At the r2SCAN+rVV10 level, CO2 on dehydrated amorphous SiO2 with strained, exposed Si and 1.4 free OH/nm² (undissociated, 0.69 molecules/nm²) (remark: one small patch, and a learned potential made the glass; the surface is metastable, as it has a lower form; at best metastable, as a reacted form is lower in r2SCAN+rVV10) shows a shortest H···O hydrogen-bond distance (surface O-H donor) of 2.21 angstrom and a largest adsorption-induced change in C-O bond length of 0.004 angstrom.